ZrTiAs2 (space group P-6m2); DFT (r2SCAN); interband contribution to ε2 at 3 eV: 13; interband contribution to ε2 at 5 eV: 9.1
LaPt4Sn (space group F-43m); DFT (r2SCAN); interband contribution to ε2 at 0.5 eV: 53; interband contribution to ε2 at 0.75 eV: 55; interband contribution to ε2 at 1 eV: 45; interband contribution to ε2 at 1.25 eV: 33; interband contribution to ε2 at 1.5 eV: 26; interband contribution to ε2 at 2 eV: 28
Mg3Pd4Al7 (space group C2/m); DFT (r2SCAN); interband contribution to ε2 at 3 eV: 10; interband contribution to ε2 at 5 eV: 4.6
YAg6Sn6 (space group Immm); DFT (r2SCAN); interband contribution to ε2 at 3 eV: 13; interband contribution to ε2 at 5 eV: 4.1
ZrZnIn (space group Cmmm); DFT (r2SCAN); interband contribution to ε2 at 0.5 eV: 45; interband contribution to ε2 at 0.75 eV: 42; interband contribution to ε2 at 1 eV: 30; interband contribution to ε2 at 1.25 eV: 26; interband contribution to ε2 at 1.5 eV: 22; interband contribution to ε2 at 2 eV: 14
MgHf2Au2 (space group P4/mbm); DFT (r2SCAN); interband contribution to ε2 at 3 eV: 12; interband contribution to ε2 at 5 eV: 5.1
Sr2NiPt3Sn4 (space group P-4m2); DFT (r2SCAN); interband contribution to ε2 at 3 eV: 5.4; interband contribution to ε2 at 5 eV: 6.8
TiGe2 (space group Cmcm); DFT (r2SCAN); interband contribution to ε2 at 0.5 eV: 48; interband contribution to ε2 at 0.75 eV: 36; interband contribution to ε2 at 1 eV: 28; interband contribution to ε2 at 1.25 eV: 27; interband contribution to ε2 at 1.5 eV: 28; interband contribution to ε2 at 2 eV: 28
WFe2Be (space group Fm-3m); DFT (r2SCAN); interband contribution to ε2 at 0.5 eV: 64; interband contribution to ε2 at 0.75 eV: 39; interband contribution to ε2 at 1 eV: 33; interband contribution to ε2 at 1.25 eV: 32; interband contribution to ε2 at 1.5 eV: 26; interband contribution to ε2 at 2 eV: 27
BaAu3Al (space group Immm); DFT (r2SCAN); interband contribution to ε2 at 0.5 eV: 49; interband contribution to ε2 at 0.75 eV: 42; interband contribution to ε2 at 1 eV: 32; interband contribution to ε2 at 1.25 eV: 24; interband contribution to ε2 at 1.5 eV: 19; interband contribution to ε2 at 2 eV: 12
Cr23C6 (space group Fm-3m); DFT (r2SCAN); interband contribution to ε2 at 3 eV: 25; interband contribution to ε2 at 5 eV: 10
MoFe3 (space group Fm-3m); DFT (r2SCAN); interband contribution to ε2 at 0.5 eV: 76; interband contribution to ε2 at 0.75 eV: 62; interband contribution to ε2 at 1 eV: 39; interband contribution to ε2 at 1.25 eV: 31; interband contribution to ε2 at 1.5 eV: 33; interband contribution to ε2 at 2 eV: 28
Y2AuAl (space group P4/mmm); DFT (r2SCAN); interband contribution to ε2 at 3 eV: 12; interband contribution to ε2 at 5 eV: 5.2
Sc2Re3Al (space group P63/mmc); DFT (r2SCAN); interband contribution to ε2 at 0.5 eV: 58; interband contribution to ε2 at 0.75 eV: 33; interband contribution to ε2 at 1 eV: 25; interband contribution to ε2 at 1.25 eV: 27; interband contribution to ε2 at 1.5 eV: 24; interband contribution to ε2 at 2 eV: 30
BaLa4Te5 (space group C2/m); r2SCAN+rVV10; interband contribution to ε2 at 0.5 eV: 37; interband contribution to ε2 at 0.75 eV: 7.9; interband contribution to ε2 at 1 eV: 3.3; interband contribution to ε2 at 1.25 eV: 2.6; interband contribution to ε2 at 1.5 eV: 2.5; interband contribution to ε2 at 2 eV: 3.3
Ba2Mg6Sn3 (space group P-62m); DFT (r2SCAN); interband contribution to ε2 at 3 eV: 17; interband contribution to ε2 at 5 eV: 3.8